Computed values

| Formula | Space group | System | Method | Remark | Result |
|---|---|---|---|---|---|
| bare Mo(110) | - | reaction aniline → NHPh* + H* (dissociative adsorption), 1.12 nm² cell | RPBE//r2SCAN+rVV10 | r2SCAN+rVV10 missed its lab check on barriers | energy barrier measured from the adsorbed state 0.86 eV; ETS relative to separated reactants -0.42 eV; reverse activation barrier Ea(rev) 0.87 eV |
| amorphous SiO2 with 4.1 OH/nm² | - | HfCl4 adsorbed on a full inhibitor layer of 1,2,4-triazole (bound by triazole + OH* → C2H2N3* + H2O; 3.4 per nm²), 1.45 nm² periodic slab model | HSE06-D3(BJ)//r2SCAN+rVV10 | not checked against measurements; one patch of a glass that a learned potential made; the slab has a lower form | energy change on adsorption of the intact molecule (negative if bound) -1.56 eV |
| vapor-phase elimination of atomic H from HfHCl3 to give HfCl3 | - | - | CCSD(T)//ωB97X-D3(BJ) | not checked against measurements | BDE at 0 K 3.25 eV |
| O vacancy with extra H and F, near the a-Al2O3/a-In3GaZn2O8 interface | - | 0.4 Å into the a-Al2O3 from interface 1 | DFT-HSE06 | one site in one model | net spin moment, q = +2 0.00 μB |
| m-ZrO2 | - | zirconium-site cobalt, ground-state configuration in each charge state | DFT-r2SCAN | the supercell may bias an open shell's anisotropy; not checked against measurements | lowest principal value of the elastic dipole tensor for q = -2, EF = E_VBM (positive = expansive) -2.9 eV; intermediate principal value of the elastic dipole tensor (positive = expansive) for charge state -2, Fermi level at the VBM -1.1 eV; P_max(q = -2, EF = E_VBM), largest eigenvalue of the elastic dipole tensor (positive = expansion) 6.7 eV |
| Ge replacing one Sn atom in isolated 1L puckered SnSe | - | - | DFT-HSE06 | - | favoured charge state q for EF in the middle of the gap 0.00 e; q of the only stable charge state 0.00 e |
| cyclo[CH(SiCl3)CHCHCHCH]* -> (Cp)* + SiCl3* on Si-terminated TaSi2(10-12) | - | - | rev-vdW-DF2 | not checked against measurements | energy of reaction with all species adsorbed separately -0.25 eV |
| AlAs | - | arsenic-site nitrogen, electrically neutral | HSE06 (partly with r2SCAN force constants) + T-matrix and Boltzmann transport | the same calculation in r2SCAN missed its lab check | lattice contribution to the thermal conductivity at 300 K with 1 × 10¹⁷ defects per cm³ 99.9 W/m·K; 300 K lattice thermal conductivity at a defect density of 1E18 cm-3 98.0 W/m·K; lattice thermal conductivity at 300 K for a defect concentration of 1 × 10¹⁹ cm⁻³ 84.5 W/m·K; lattice thermal conductivity at 300 K for a defect concentration of 1 × 10²⁰ cm⁻³ 47.8 W/m·K; lattice thermal conductivity κL (300 K, 1e21 defects/cm³) 18.3 W/m·K |
| gaseous Ta(OH)3 | - | name: trihydroxotantalum | B2GP-PLYP-D3(BJ)//ωB97X-D3(BJ) | not checked against measurements | ionisation energy (vertical) 6.36 eV; adiabatic ionization energy 6.25 eV |
| HfSiO4 | I41/amd | vacancy of Si, charge 0, spin 1, about C1 symmetry, nucleus: Hf with 8 O at 2.01 to 2.39 Å, 3.32 Å from the atom with the most spin | r2SCAN on HSE06 geometries | a lower, rearranged state exists; the state is in doubt | Voronoi spin population of the atom 0.009 electrons |
| gas-phase reaction GaH2(OSiMe3) → GaH2 + OSiMe3 | - | - | r2SCAN-D4//PBE0-D3(BJ) | not checked against measurements | bond dissociation enthalpy at 298 K 442.3 kJ mol⁻¹ |
| InGaZnO4 (amorphous, quench rate = 3 K/ps) | - | Ga atom (neighbours O at 1.80, 1.81, 1.85, 2.14 and 2.23 Å; nearest metal Ga at 3.05 Å; 2.61 Å from the defect) at interstitial H (charge +1; as a hydroxyl; nearest metals Ga at 2.3 Å, Ga at 2.6 Å, In at 2.8 Å, In at 3.1 Å and In at 3.1 Å) | HSE06 on r2SCAN geometries | such values missed their lab check; a learned potential made the glass | C_Q(⁷¹Ga) 34.4 MHz; quadrupole asymmetry parameter η 0.49 |